Calculated properties

compound & method & remark & result \\
\hline
Ni3Sb on AlGaN2(0001) & r²SCAN & - & interfacial energy σ 1.52 J m⁻² \\
I-42d MgSiAs2(001) on Fd-3m Ge(100), fit 2 & r²SCAN+rVV10 with dielectric-dependent hybrid r²SCAN band edges & this method missed its lab check & valence band step from Ge to MgSiAs$_{2}$ -1.13 eV; conduction band step from Ge to MgSiAs$_{2}$ 0.23 eV \\